DFT results

When the reaction Si2H6* → 2 SiH3* on Ni/Si-terminated NiSi(111) precovered with 0.6 iPr-dad per nm² (1.54 nm² cell, iPr-dad: 1,4-diisopropyl-1,4-diazabutadiene) is calculated with optB88-vdW//rev-vdW-DF2 (remark: the same calculation in rev-vdW-DF2 missed its lab check on clean surfaces' barriers), the reverse Ea relative to isolated adsorbed products is 2.15 eV and the transition-state energy relative to the gas-phase reactant is 0.14 eV.
We ran r²SCAN+rVV10//rev-vdW-DF2 on the decomposition of surface-bound CH3CH2OH to surface-bound CH3CH2O and H on Mo(110) with 8.9 coadsorbed Cl atoms per nm² (1.12 nm² cell) (remark: the same calculation in rev-vdW-DF2 missed its lab check on clean surfaces' barriers; the layer rearranges into a higher form than its reference, and a lower one may exist) and found that its reverse Ea relative to isolated adsorbed products is 1.51 eV.